crystal & symmetry & case & theory & result & measured \\
\hline
Zn$_2$STe & P3m1, No. 156 & - & Stillinger-Weber (force field) & incompressibility 95 GPa & - \\
Pt$_2$Ni$_2$Ga$_3$Al$_3$ & Pm, No. 6 & under biaxial strain of +3% in the (001) plane, other dimensions fixed & SevenNet-l3i5 (machine-learned potential) & strain energy 23.67 meV per atom; average in-plane normal stress (+ tensile, − compressive) 7.636 GPa & - \\
zinc sulfide & P6$_3$mc, No. 186 & - & HSE06@PBE & calculated direct band gap 3.320 eV & ZnS (zincblende, F-43m): band gap = 3.66 eV (300 K, direct) \\
Zn$_2$SeS & P3m1, No. 156 & - & DFT (r2SCAN) & lattice constant a 3.905 Å; length of lattice vector c 12.81 Å; D$_{calc}$ 4.747 g/cm^3; ⟨d$_{NN}$⟩ 2.372 Å & - \\